Q: What does B2GP-PLYP-D3(BJ)//ωB97X-D3(BJ) give for gaseous InH3(NCMe) (name: (acetonitrile)trihydridoindium) (remark: not checked against measurements)?
A: The VIE is 9.30 eV, the adiabatic ionization energy (cation is a weakly bound complex of fragments) is 8.27 eV, the AEA (anion consists of loosely bound fragments) is 0.37 eV and the VDE (anion optimizes to a loose complex of fragments) is 1.57 eV.